Task: estimate the r²SCAN on HSE06 geometries result for the Al_{Ge}-Al_{Ge} complex in quartz-type GeO2 (charge -1, spin 1/2, about C1 symmetry, nucleus: O with 1 Ge at 1.70 Å and 1 Al at 1.72 Å, 2.88 Å from the atom with the most spin) (remark: in a test radical the isotropic part was over 25% off the all-electron value).
Answer: Fermi contact hyperfine coupling a_iso of ¹⁷O -3.02 MHz and A_dip(¹⁷O) (A∥ = A_iso + 2A_dip) -7.59 MHz

Task: estimate the r²SCAN on HSE06 geometries result for Ag on Ti's site in tetragonal SrTiO3 (I4/mcm) (charge 0, spin 1/2, about C1 symmetry, nucleus: O with 1 Ag at 1.97 Å, 1 Ti at 2.03 Å and 3 Sr at 2.60 to 2.77 Å, 1.97 Å from the atom with the most spin) (remark: this charge is never the stable one; some of the distortion may be the host's own; in a test radical the isotropic part was over 25% off the all-electron value).
Answer: Fermi contact hyperfine coupling a_iso of ¹⁷O -17.7 MHz and A_dip(¹⁷O) (A∥ = A_iso + 2A_dip) -6.99 MHz

Q: What does HSE06 hybrid DFT give for the La_{Al}-La_{Al} complex in alpha-Al2O3 (R-3c) (charge +1, spin 1/2, about C1 symmetry, nucleus: O with 3 Al at 1.87 to 1.97 Å and 1 La at 2.64 Å, with the most spin)?
A: The Fermi contact hyperfine coupling a_iso of ¹⁷O is -57.3 MHz, the A_dip(¹⁷O) (A∥ = A_iso + 2A_dip) is -80.7 MHz, the eQV_zz/h at the ¹⁷O nucleus is -7.49 MHz, the η is 0.35, the Voronoi spin population of the atom is 0.492 electrons and the PAW-sphere s spin population of the atom is 0.011 electrons.

Task: estimate the r²SCAN on HSE06 geometries result for the Zr_{Hf}-v_{O} complex in baddeleyite-type HfO2 (charge -1, spin 1/2, on the O site with 4 Hf at a mean 2.20 Å, about C1 symmetry, nucleus: O with 2 Hf at 2.00 to 2.08 Å and 1 Zr at 2.12 Å, 2.12 Å from the atom with the most spin) (remark: in a test radical the isotropic part was over 25% off the all-electron value).
Answer: Fermi contact hyperfine coupling a_iso of ¹⁷O -4.86 MHz and A_dip(¹⁷O) (A∥ = A_iso + 2A_dip) -3.31 MHz

Task: estimate the r²SCAN on HSE06 geometries result for Ga on Mg's site next to Ga on Mg's site in MgO (Fm-3m) (charge +1, spin 1/2, about C2v symmetry, nucleus: O with 1 Ga at 2.07 Å and 5 Mg at 2.09 to 2.13 Å, 2.07 Å from the atom with the most spin, mean of 2 alike) (remark: this charge is never the stable one; in a test radical the isotropic part was over 25% off the all-electron value).
Answer: Fermi contact hyperfine coupling a_iso of ¹⁷O -113 MHz and A_dip(¹⁷O) (A∥ = A_iso + 2A_dip) -9.35 MHz

Q: What does DD-PBE0 on HSE06 geometries give for F on O's site next to Ga on Zr's site in monoclinic ZrO2 (P21/c) (charge +1, spin 1/2, on the O site with 3 Zr at a mean 2.09 Å, about C1 symmetry, nucleus: O with 1 Ga at 2.12 Å and 2 Zr at 2.30 to 2.33 Å, with the most spin) (remark: a lower, rearranged state exists)?
A: The Fermi contact hyperfine coupling a_iso of ¹⁷O is -45.5 MHz, the A_dip(¹⁷O) (A∥ = A_iso + 2A_dip) is -128 MHz, the eQV_zz/h at the ¹⁷O nucleus is -14.2 MHz and the Voronoi spin population of the atom is 0.877 electrons.

Q: What does r²SCAN on HSE06 geometries give for the Y_{Hf}-H_{i} complex in ordered Hf0.5Zr0.5O2 (Pc) (polar orthorhombic phase, Hf and Zr in alternate (001) planes, charge +1, spin 1/2, about C1 symmetry, nucleus: O with 2 Zr at 2.06 to 2.36 Å, 1 Hf at 2.16 Å and 1 O at 2.34 Å, 2.34 Å from the atom with the most spin) (remark: in a test radical the isotropic part was over 25% off the all-electron value)?
A: The Fermi contact hyperfine coupling a_iso of ¹⁷O is -56.6 MHz and the A_dip(¹⁷O) (A∥ = A_iso + 2A_dip) is -54.7 MHz.

Q: What does PBEsol on HSE06 geometries give for Co on Ti's site in anatase TiO2 (I41/amd) (charge +2, spin 3/2, about C1 symmetry, nucleus: O with 3 Ti at 1.91 to 2.00 Å, 4.19 Å from the atom with the most spin) (remark: a lower, rearranged state exists; another electronic state than HSE06's)?
A: The Fermi contact hyperfine coupling a_iso of ¹⁷O is -1.39 MHz, the A_dip(¹⁷O) (A∥ = A_iso + 2A_dip) is -2.06 MHz, the eQV_zz/h at the ¹⁷O nucleus is -0.89 MHz and the Voronoi spin population of the atom is 0.038 electrons.

Q: What does r²SCAN on HSE06 geometries give for the Bi_{Sn} defect in rutile SnO2 (P42/mnm) (charge 0, spin 1/2, about D2h symmetry, nucleus: O with 2 Sn at 2.04 Å and 1 Bi at 2.16 Å, 2.16 Å from the atom with the most spin, mean of 2 alike) (remark: in a test radical the isotropic part was over 25% off the all-electron value)?
A: The Fermi contact hyperfine coupling a_iso of ¹⁷O is -83.1 MHz and the A_dip(¹⁷O) (A∥ = A_iso + 2A_dip) is -14.0 MHz.

Q: What does r²SCAN on HSE06 geometries give for the Au_{Ga} defect in monoclinic Ga2O3 (charge -1, spin 1/2, on the Ga site with 6 O at a mean 2.00 Å, about C1 symmetry, nucleus: O with 3 Ga at 1.85 to 2.05 Å and 1 Au at 2.25 Å, 2.25 Å from the atom with the most spin) (remark: in a test radical the isotropic part was over 25% off the all-electron value)?
A: The Fermi contact hyperfine coupling a_iso of ¹⁷O is -67.1 MHz and the A_dip(¹⁷O) (A∥ = A_iso + 2A_dip) is -16.0 MHz.

Q: What does DD-PBE0 on HSE06 geometries give for the Ti_{Hf} defect in HfSiO4 (I41/amd) (charge -1, spin 1/2, about D2d symmetry, nucleus: O with 1 Si at 1.61 Å, 1 Ti at 2.12 Å and 1 Hf at 2.20 Å, 2.12 Å from the atom with the most spin, mean of 4 alike)?
A: The Fermi contact hyperfine coupling a_iso of ¹⁷O is 5.22 MHz, the A_dip(¹⁷O) (A∥ = A_iso + 2A_dip) is -1.68 MHz, the eQV_zz/h at the ¹⁷O nucleus is 3.01 MHz and the Voronoi spin population of the atom is 0.017 electrons.

Q: What does HSE06 hybrid DFT give for the F_{O}-S_{O} complex in quartz (SiO2) (P3221) (charge 0, spin 1/2, about C1 symmetry, nucleus: O with 2 Si at 1.61 to 1.62 Å, 1.62 Å from the atom with the most spin) (remark: this charge is never the stable one)?
A: The Fermi contact hyperfine coupling a_iso of ¹⁷O is -66.1 MHz, the A_dip(¹⁷O) (A∥ = A_iso + 2A_dip) is -10.6 MHz, the eQV_zz/h at the ¹⁷O nucleus is -5.37 MHz, the η is 0.14, the Voronoi spin population of the atom is 0.068 electrons and the PAW-sphere s spin population of the atom is 0.007 electrons.

Q: What does r²SCAN on HSE06 geometries give for the Co_{La} defect in hexagonal La2O3 (charge +3, spin 5/2, about Cs symmetry, nucleus: O with 1 Co at 1.80 Å and 3 La at 2.59 to 2.75 Å, 1.8 Å from the atom with the most spin, mean of 2 alike) (remark: a lower, rearranged state exists; in a test radical the isotropic part was over 25% off the all-electron value)?
A: The Fermi contact hyperfine coupling a_iso of ¹⁷O is -17.7 MHz and the A_dip(¹⁷O) (A∥ = A_iso + 2A_dip) is 2.20 MHz.

Q: What does DD-PBE0 on HSE06 geometries give for the Pd_{Zn} defect in wurtzite ZnO (charge 0, spin 1, about Cs symmetry, nucleus: O with 3 Zn at 1.97 Å and 1 Pd at 2.14 Å, 2.14 Å from the atom with the most spin, mean of 2 alike)?
A: The Fermi contact hyperfine coupling a_iso of ¹⁷O is -34.5 MHz, the A_dip(¹⁷O) (A∥ = A_iso + 2A_dip) is -13.3 MHz, the eQV_zz/h at the ¹⁷O nucleus is -2.00 MHz and the Voronoi spin population of the atom is 0.164 electrons.